Zn4OS3 (Pmn21) by vdW-DF3-opt2 => cell volume per atom 17.4 Å³ per atom